formula  functional  remark  rate per path of hopping in the easiest direction (25 °C) [s⁻¹]  rate per path of hopping in the easiest direction (100 °C) [s⁻¹]  rate per path of hopping in the easiest direction (250 °C) [s⁻¹]  rate per path of hopping in the easiest direction (400 °C) [s⁻¹]
single Mo adatom on 1 ML pseudomorphic Al/Ru(0001)  transition-state theory on RPBE with r2SCAN+rVV10's prefactor  not checked against measurements; functionals disagree on its spin; the added element's arrangement is assumed  2.5e+09  1e+10  5.2e+10  1.3e+11